Computed values

1. LaS$_{2}$ [C2/m, #12]: HSE12 minimum optical phonon frequency ω$_{min}$ at the Γ point (imaginary modes negative) 71.75 1/cm
2. Rb$_{2}$HgF$_{5}$ [P4/mmm, #123], on the lattice of Cs2HgF5: r²SCAN avg. NN distance r$_{NN}$ 2.399 Å, average of the 10 shortest interatomic distances from the Rb site 3.215 Å
3. Cl1 Lu1 O4 P2 [No. 123]: HSE volume 12.5 Å3/atom
4. LiZnNO4 [I-4]: AM05 volume 10.6 Å3/atom
5. CaBa$_{4}$Se$_{3}$S$_{2}$ [Cm, #8]: HSE computed smallest direct gap 3.064 eV
6. TiPt$_{2}$S$_{2}$Se$_{4}$ [C2/m, #12]: r2SCAN+D3(BJ) computed smallest direct gap 0.530 eV
7. ordered Ba$_{0.75}$Ca$_{0.25}$ [Fm$\bar{3}$m, #225]: HSE computed band-gap energy 0.00 eV
8. Mg3PBrI2 [Pm]: HISS+SOC computed smallest direct gap 3.486 eV